DFT results

crystal, symmetry, functional, N_6d(EF) of Th in states/(eV·Th atom), N_5f(EF) of Th in states/(eV·Th atom), N_3d(EF) of Mn in states/(eV·Mn atom), N_4s(EF) of Ge in states/(eV·Ge atom), N_4p(EF) of Ge in states/(eV·Ge atom)
Ge2 Mn2 Th1, "I4/mmm, #139", r²SCAN, 0.40, 0.11, 0.27, 0.011, 0.074